When the (20-21) facet of ordered Ta0.5Nb0.5C [P6_3/mmc] is calculated with r2SCAN, the γ_surf is 2.46 J/m^2.
We ran r2SCAN on LiMgB13C [Ima2] and found that its ρ is 2.61 g/cc and its atomisation energy per atom is 5.93 eV per atom.
We ran r²SCAN+D4 on AlIrTe4 [P2/m] and found that its E_form is -0.33 eV per atom.
When AgBi5Nb4O18 [Pmc21] is calculated with HSE06, the V/N is 13.9 Å³ per atom.
We ran r2SCAN on NaHf2V2Ge2O [P4/nmm] and found that its V/N is 16.2 Å³ per atom.
We ran r²SCAN+rVV10 on Ga5AlSb5As [P3m1] and found that its calculated electronic band gap is 0.43 eV.
We ran the study of a defect (r²SCAN+rVV10, against HSE06's band edges, with one trapped carrier's self-interaction removed) on Li on Zn's site in Cd2Zn2PSe2Br [Pc] and found that its impurity formation energy for a Fermi level at the center of the band gap is 1.39 eV.
We ran r2SCAN on NiAu3Al8 [Pm-3m] and found that its shear modulus of elasticity is 49 GPa and its Young's modulus of elasticity is 128 GPa.
When the (12-32) facet of ordered SnTe0.125S0.875 [R3] is calculated with r²SCAN+rVV10, the γ_surf is 0.34 J/m^2.
We ran r²SCAN+rVV10 on Cs3C14 [C2/m] and found that its total magnetic moment per atom is 0.00 Bohr magnetons per atom.
We ran band alignment in G0W0 (on r²SCAN's bands) on the (10-12) facet of Mg2CdO3 [P-3m1] and found that its G₀W₀ ionisation potential (IP) is 6.55 eV and its electron affinity χ of the lowest-energy surface from G_0W_0 is 2.12 eV.
We ran r2SCAN on nickel orthotellurate [Ia-3] and found that its shear modulus of elasticity is 80 GPa and its Young's modulus of elasticity is 208 GPa.
When ZnBeSc(PO4)F4 [I-4m2] is calculated with r2SCAN, the calculated electronic band gap is 5.19 eV.
When the (110) facet of FeZn2 [P4/mmm] is calculated with r2SCAN, the work function Φ is 4.05 eV.
When KGdH4 [Pnma] is calculated with r2SCAN, the ρ is 4.05 g/cc and the atomisation energy per atom is 2.90 eV per atom.
When Rb2BaO2 [R-3m] is calculated with r²SCAN+rVV10, the shear modulus of elasticity is 9 GPa and the Young's modulus of elasticity is 23 GPa.